{"compound": "Al3GaP4", "space_group": "P-43m", "system": "neutral Al vacancy, 32-atom cell", "method": "PW91", "remark": "doubtful: the moment doesn't fit the electron count, so bands are partly filled on this k-mesh", "total spin moment per cell [μ_B]": 1.889, "largest single-site spin moment (m_max) [μ_B]": 0.143}
{"compound": "tetragonal lanthanum vanadate", "system": "N on the O site, x_N = 4.17%", "method": "rev-vdW-DF2+U", "total spin moment per cell [μ_B]": 1.002, "largest single-site spin moment (m_max) [μ_B]": 0.516}
{"compound": "Li2ZrTeO6", "space_group": "R3", "system": "Nb on the Te site, substitution level 1/4", "method": "AM05", "total spin moment per cell [μ_B]": 0.996, "largest single-site spin moment (m_max) [μ_B]": 0.137}
{"compound": "calcite-type gallium borate", "system": "Be on the B site, substitution level 1/8", "method": "r2SCAN meta-GGA", "total spin moment per cell [μ_B]": 1, "largest single-site spin moment (m_max) [μ_B]": 0.151}
{"compound": "SnGeS4", "space_group": "I4_1/a", "system": "Sb on the Ge site, substitution level 1/10", "method": "PBE+D3(BJ)", "remark": "doubtful: the moment doesn't fit the electron count, so bands are partly filled on this k-mesh", "total spin moment per cell [μ_B]": 0.750, "largest single-site spin moment (m_max) [μ_B]": 0.100}
{"compound": "Ba2NaAgCu2O4", "space_group": "P-1", "system": "neutral Ag-on-Ba antisite, 30-atom cell", "method": "GGA-PBE", "total spin moment per cell [μ_B]": 0.979, "largest single-site spin moment (m_max) [μ_B]": 0.155}
{"compound": "TiSnS3Se", "space_group": "P3m1", "system": "neutral antisite Ti on the Sn sublattice (next to 6 S), 36 atoms per supercell", "method": "rVV10", "remark": "doubtful", "total spin moment per cell [μ_B]": 0.175, "largest single-site spin moment (m_max) [μ_B]": 0.076}
{"compound": "Sn2SSe3", "space_group": "P2/m", "system": "Sb on the Sn site (site 3 of 4), x_Sb = 12.5%", "method": "HSE06 hybrid DFT", "remark": "doubtful", "total spin moment per cell [μ_B]": 0.500, "largest single-site spin moment (m_max) [μ_B]": 0.075}